Formula	Space group	Case	Theory	Remark	Result
AlGaS2Se	Cm	-	SG4	-	electron effective mass 0.22 m_e
Ni2O4Sn	Fd-3m	-	DFT-HSE06	not the ground state	lowest optical phonon at the zone centre (negative if imaginary) 149.1 cm⁻¹
Be2Cd2S3Se	R3m	uniaxial strain ∥ [1-100]: -1.5%	DFT-HSE06	-	theoretical smallest direct gap 2.566 eV
Fe5W3	P4/mmm	at 1.5 gigapascals	EAM (force field)	-	lowest optical phonon at the zone centre (negative if imaginary) 76.79 cm⁻¹
Mg3Sn2ZnO6	Pm	-	DFT-HSE06	-	theoretical band gap 2.81 eV
Ag2O4SiZn	I-4	-	DFT-r2SCAN	-	theoretical band gap 0.89 eV
CaWO4	I41/a	-	r2SCAN+D3(BJ)	-	highest zone-centre vibration of the computed cell 928.5 cm⁻¹
Mo3WN4	P-6m2	+0.8% uniaxial strain along [11-20]	PET-OMat-S (machine-learned potential)	-	volume 10.2 Å³/atom